Calculated properties

Crystal; System; Method; Remark; O 1s core ionization energy (relative to the vacuum level of the surface with no adsorbate, calibrated using one experimental peak) [eV]; O 1s BE shift from the substrate signal [eV]
α-cristobalite SiO2(101) surface with 4.9 single silanol groups per nm²; "surface O atom (bonded to 2 Si, and to C of the adsorbate; 1.8 Å below the adsorbate-free surface's top heavy atom) beside intact adsorbed CH2, adsorbate coverage of 0.61 per nm²"; PBEsol ΔSCF on r²SCAN+rVV10 geometries; "its lab check passed, but had no case like this; at best metastable, as a reacted form is lower"; 539.94; 2.00